Calculations on Ni13In9 [C2/m] with DFT (r2SCAN) yield a density of 9.35 g/cm³, an energy above the convex hull of competing phases of 56 meV/atom, a cohesive energy of the solid of 3.86 eV per atom and a Fermi-level density of states of 0.52 per eV per atom.

Calculations on FeO$_{6}$Sc$_{3}$ [Cm] with DFT (r2SCAN) yield a calculated band-gap energy of 2.56 eV.